Computed values

adsorbate-free Ge(001)-(2×1), reaction Ge2H6(g) → Ge2H5* + H* (dissociative adsorption; Ge2H5 goes to the Sn atom and H to the Ge atom) at neighbouring atoms of two dimers in one row (bare Ge and bare Sn), cell cross-section 2.56 nm² parallel to the surface by r2SCAN+rVV10 => TS distance between the Ge and Sn atoms that become bonded 3.15 Å, TS distance between the H and Ge atoms that become bonded 1.80 Å, TS bond length of the Ge–H bond that is cleaved 1.78 Å, lower bound on the size of the imaginary frequency along the reaction coordinate at the TS 190 cm-1